First-principles data

1. CaGeP2O8 (C2/c): PBEsol median optical transition energy 11.23 eV
2. trigonal LaGaN2 (P3121), -1.2% uniaxial strain along [0001]: DD-r2SCANH calculated smallest valence-to-conduction band gap at the same k-point 4.251 eV